First-principles data

1. vanadium(IV) sulfide (VS2) (R3m), external pressure of 0.5 GPa: rev-vdW-DF2 magnetization M 0.2 μB per atom